When an ordered monolayer of the carboxylic acid C9H18O2 (R-COOH → RCOO* + ½ H2, R = octyl) on pristine Ni(111) (coverage 4.81 molecules nm⁻², 1 per surface cell) is calculated with optB88-vdW on rev-vdW-DF2 geometries (remark: not checked against measurements; noisy by about 0.05 eV), the WF of the uncoated surface is 5.38 eV.

When the breaking of the Ge-Si bond in a cluster model of SiGe, GeH2(SiH3)-SiH3, on reaction with HF2⁻ in the aqueous phase (no further explicit solvent waters, etchant at 1 M, associative alternative path, not the lowest located) is calculated with LC-ωPBE-D3(BJ)/SMD//B3LYP-D4 (remark: this method missed its lab check; with so few waters the barrier may be far off; ωB97M-V's barriers for Ge and SiGe are far above those from measured etch rates), the free energy of activation ΔG_act (25 °C, max. rise from reactants or any prior minimum) is 161.7 kJ/mol.

When the aqueous cleavage of the Si-C bond of SiF3-CH2F (a cluster model of a low-k film, as made or after a plasma) by acid hydrolysis with H3O⁺ (3 further explicit waters, etchant at 1 mol/L, associative path) is calculated with r²SCAN-D4/SMD//B3LYP-D4 (remark: this method missed its lab check; the change with temperature is unreliable; probably too high, as the hydronium must stay beside the bond), the decadic logarithm of the Eyring–Polanyi rate per bond in s⁻¹ at 80 °C with etchant at 1 mol dm⁻³ is -10.7 and the decadic logarithm of the Eyring–Polanyi rate per bond in s⁻¹ at 160 °C with etchant at 1 mol dm⁻³ is -8.4.

We ran r²SCAN with HSE06 band edges on palladium substituting for boron (Pd(B)) in c-boron nitride (remark: such peaks were too low in GaN) and found that its emission peak energy for radiative hole capture in charge state -1 is 3.06 eV.